First-principles data

1. Hf4SSe6Te (#156), arsenic substituting for selenium (site 6 of 6), 1 in 24: HSE03 electronic DOS in a window of about ±0.4 eV centered on the Fermi energy 0.106 states/eV per atom